First-principles data

ZnRh₂O₄(111)/Ba₃MgNb₂O₉(0001) stack by r²SCAN+rVV10 → interfacial work of separation 2.81 J/m², d_min (film–substrate) 1.96 Å, interface dipole barrier 1.85 eV
Ta₅N₆(10-12)/SrSb₂O₆(10-11) stack by r²SCAN+rVV10 (remark: this method failed a lab check: work of separation) → interfacial work of separation 2.84 J/m²
TiIr₃(100)/hexagonal GaN(11-20) stack by r²SCAN+rVV10 (remark: this method failed a lab check: work of separation) → interfacial work of separation 3.93 J/m²
Ag(111)/GaSb(111)A stack by r²SCAN+rVV10 (remark: this method failed a lab check: work of separation) → interfacial work of separation 1.17 J/m²
NaF(100)/SrZnO₂(101) stack by r²SCAN+rVV10 → interfacial work of separation 0.926 J/m², d_min (film–substrate) 2.01 Å, interface dipole barrier -0.112 eV
LuNbO₄(110)/SrO₂(001) stack by r²SCAN+rVV10 → interfacial work of separation 0.896 J/m², d_min (film–substrate) 2.13 Å, interface dipole barrier -0.0374 eV
CaO(100)/CdCN₂(01-12) stack by r²SCAN+rVV10 → interfacial work of separation 0.975 J/m², d_min (film–substrate) 2.35 Å, interface dipole barrier -1.15 eV
Fm-3m Cu(111) on F-43m ZnS(111)B, fit 4 by r²SCAN+rVV10 (remark: this method failed a lab check: work of separation) → interfacial work of separation 1.45 J/m²